Calculated properties

Task: estimate the r2SCAN meta-GGA result for the (001) surface of Mn6Co5Pt (Immm) (12.1 Å film).
Answer: mean distance to the nearest neighbour 2.476 Å, distance between the film's outermost nuclei 10.36 Å and shortest distance between two atoms 2.443 Å

Q: What does r2SCAN meta-GGA give for a (11-20)-oriented trigonal F<sub>6</sub>HgKLi surface (P312, no. 149) (5.4 Å film)?
A: The electron affinity is 7.39 eV.

Task: estimate the r2SCAN+SOC result for a (110)-oriented cubic AuInSn surface (F-43m, no. 216) (9.3 Å film).
Answer: density of states within about 0.2 eV of the Fermi level 0.300 states/eV per atom

Task: estimate the r2SCAN meta-GGA result for Y2Ni2Al (Immm).
Answer: density of states within about 0.4 eV of the Fermi level 0.726 states/eV per atom

Q: What does DFT (PBEsol) give for rhombohedral FeLiO<sub>6</sub>Sn<sub>2</sub> (R3, no. 146)?
A: The formation energy is -1.67 eV per atom.

Task: estimate the SevenNet-0+D3(BJ) (machine-learned potential) result for orthorhombic Bi<sub>2</sub>F<sub>2</sub>OS (Pmc2<sub>1</sub>, no. 26).
Answer: shear modulus (Hill average) 17.22 GPa, Young's modulus (Hill average) 45.21 GPa, Poisson's ratio (Hill average) 0.312, longitudinal speed of sound in a polycrystal 2.767 km/s, transverse speed of sound in a polycrystal 1.445 km/s and elastic Debye temperature 187.5 K

Task: estimate the HISS result for the (100) surface of Fe3Al (I4/mmm) (10.0 Å film).
Answer: calculated band gap 0.00 eV
When bulk Fe3Al (Fm-3m) is measured, the band gap is 0 eV (metallic, no gap).

Task: estimate the HSE06 hybrid DFT result for cubic AsFe<sub>3</sub> (Pm-3m, no. 221).
Answer: net magnetic moment 2.20 μB per atom

Task: estimate the r2SCAN meta-GGA result for a (001)-oriented monoclinic BiO<sub>6</sub>Pb<sub>2</sub>Ru surface (P2<sub>1</sub>/c, no. 14) (16.6 Å film) (remark: not the ground state).
Answer: net magnetic moment 0.30 μB per atom

Q: What does DFT (PBEsol) give for YZnRhGe2 (I-4m2)?
A: The formation energy is -0.70 eV per atom.

Q: What does mBEEF give for monoclinic C<sub>24</sub>Mg<sub>15</sub>Na (Cm, no. 8) (remark: doubtful: the moment doesn't fit the electron count, so bands are partly filled on this k-mesh)?
A: The largest spin moment on one atom is 0.079 μB.

Task: estimate the DFT (PBEsol) result for a (100)-oriented tetragonal GePdPt surface (P4/nmm, no. 129) (3.8 Å film).
Answer: work function 4.90 eV